DFT results

a 6-atom Zn cluster on θ-TaN(0001), with a full layer of NH in the places of the next N, lowest heaped or upright form; DFT (PBEsol) (remark: an idealized termination); shortest Zn-Zn distance within the cluster: 2.36 Å; shortest distance to a surface N atom: 2.01 Å; net Bader charge on the cluster: 1.06 e; net Hirshfeld spin moment on the cluster: 0.0 μB; adhesion energy against the free cluster frozen in this shape (positive if bound): 2.46 eV
elementary step CH3CH2I* ⟶ C2H5* + I* on a Rh(111) surface precovered with hexafluoroacetylacetonate at 1.3 nm⁻², 1.57 nm² cell, hfac: hexafluoroacetylacetonate; harmonic transition-state theory on RPBE//rev-vdW-DF2 (remark: any barrier to entering the layer is left out; further bonds break past the saddle); log10 of the reaction probability per collision from the gas (300 °C, if the layer doesn't block it): -2.2
yttrium–gadolinium co-doped tetragonal ZrO2 (P42/nmc), on 3.12% and 3.12% of cation sites respectively, with 1.56% of O sites vacant as compensation, relaxed lattice parameters and positions (zero stress), one Zr30YGdO63 SQS, no configurational averaging; HSE06 on r2SCAN+rVV10 geometries (remark: not checked against measurements; 4f levels left out); calculated band gap (counting any defect levels): 5.65 eV
H/Si(100)-(2×1) at 1 ML coverage (one H on each dimerized Si), band of the twist of CH2 bonded to C and Si (mixed with the rock of CH3 bonded to C; the higher in wavenumber of 2 such; one mode per cell) at the reacting site after the step Si-H* + Si(nPr)(OMe)3 → Si-Si(nPr)(OMe)2* + MeOH, cell covering 1.2 square nanometres; rev-vdW-DF2 (remark: not checked against measurements; the product may have lower forms); infrared intensity (per cell, field normal to the surface): 0.8 km/mol